Calculated properties

1. RuGa2Al6 (P-62m, no. 189): PET-OMat-S (machine-learned potential) shear modulus (Hill average) 35.51 GPa, Young's modulus (Hill average) 93.61 GPa, elastic constant C11 151.9 GPa, elastic constant C12 65.43 GPa, elastic constant C13 65.95 GPa, elastic constant C33 95.14 GPa